DFT results

## amorphous 2:1:2 indium-gallium-zinc oxide, O atom (of those within 4 Å) whose 1s level changes most at an O vacancy holding one H (charge +1)
LAK ΔSCF on r2SCAN geometries results
remark: not checked against measurements; a learned potential made the glass; some sites include a lasting rearrangement of the glass
dispersion (1 s.d.) of oxygen 1s core-level shifts among 21 sites: 0.35 eV

## amorphous In-Zn oxide (In:Zn = 5:1), hydroxyl's O at an O vacancy holding two H (charge +2)
HSE06 ΔSCF on r2SCAN geometries results
remark: a learned potential made the glass; some sites include a lasting rearrangement of the glass
dispersion (1 s.d.) of oxygen 1s core-level shifts among 7 sites: 0.27 eV